We ran DFT-r2SCAN on the (10$\bar{1}$1) LuCuO$_2$ surface [P6$_3$/mmc, #194] (terminated by a half-occupied layer of Lu, with O beneath, from the bulk band edges) and found that its ionization potential is 3.44 eV.